DFT results

Crystal	Symmetry	Case	Theory	Calculated band gap [eV]	measured
Ag3Cd2AsO6	C2/m, #12	+3.6% shear deformation between [010] and [100]	LDA (VWN)	0.00	-
CdSnZn2Te4	C2/m	-	HSE06	0.00	-
SrVSbO6	P-1, #2	ordered, space group P-1, 67% unlike pairs	PBEsol	1.75	-
Cd3GeS3Te	Amm2, #38	ε_biax = -4.5% in the (001) plane, all other strains zero	DD-r2SCANH	1.68	-
carbon dioxide	Pbcn, #60	-	r2SCAN	7.35	-
Mo2Ag2CoAl3	P4mm, #99	-	HISS	0.00	-
nickel phosphorus trisulfide	C2/m, #12	under uniaxial strain of +2% in the [100] direction	HSEsol	2.66	unstrained NiPS3 (monoclinic, C2/m): optical gap = 1.6 eV
gallium(II) sulfide	Cmcm, #63	-	HSE06+D3(BJ)	2.31	GaS (β): band gap = 2.5 eV (indirect)
GaSCl	R3m, #160	lattice fixed to that of AlSCl	GLLB-SC	4.73	-
C20H13Br2Sb	P-1	-	LDA	2.93	-
RuCo5Cu2	Immm, #71	+4.5% shear deformation between [001] and [100]	OFR2	0.00	-
NbV2W9	Immm	+3.6% shear strain between [010] and [001]	r2SCAN	0.00	-
SnAs4Se7	P-3m1, #164	under uniaxial strain of +1.2% in the [11-20] direction	r2SCAN+rVV10	0.31	-
MnRuRhGe	F-43m, #216	-2% equibiaxial strain in (001)	PBEsol+DMFT	0.00	-
KNaLiAu3P2	R3m, #160	-	r2SCAN	0.44	-
SrNiPdSi	R3m, #160	-	WC	0.00	-